Simulation summary

At the HSE06 level, the Zn-vacancy pair (Zn(Al)–V(Al)) in alpha-Al2O3 [R-3c] (charge -2, spin 1, about C1 symmetry, nucleus: O with 2 Al at 1.85 to 1.90 Å and 1 Zn at 2.12 Å, 3.25 Å from the atom with the most spin) shows a net p spin on the atom (in its PAW sphere) of 0.638 electrons.
According to HSE06, the N-Ta pair (N(O)–Ta(Zr)) in monoclinic ZrO2 [P2_1/c] (charge +1, spin 1/2, on the O site with 3 Zr at a mean 2.09 Å, about C1 symmetry, nucleus: N with 1 Ta at 2.03 Å and 2 Zr at 2.18 to 2.25 Å, part of the defect and with the most spin) (remark: this charge is never the stable one) has a net p spin on the atom (in its PAW sphere) of 0.516 electrons.
At the HSE06 level, Hf-site In in ferroelectric orthorhombic HfO2 (charge +1, spin 1, about C1 symmetry, nucleus: O with 3 Hf at 2.11 to 2.25 Å and 1 O at 2.34 Å, 4.43 Å from the atom with the most spin) (remark: a lower, rearranged state exists; the electron may be partly the host's own) shows a net p spin on the atom (in its PAW sphere) of 0.357 electrons.
At the HSE06 level, F on O's site next to N on O's site in MgO [Fm-3m] (charge +1, spin 1/2, about C2 symmetry, nucleus: N with 6 Mg at 2.10 to 2.17 Å, part of the defect and with the most spin) shows a net p spin on the atom (in its PAW sphere) of 0.501 electrons.
According to HSE06, the Ca-Ga pair (Ca(Al)–Ga(Al)) in AlN (charge +1, spin 1, about C1 symmetry, nucleus: N with 3 Al at 1.91 to 1.94 Å and 1 Ca at 2.23 Å, 3.75 Å from the atom with the most spin) has a net p spin on the atom (in its PAW sphere) of 0.494 electrons.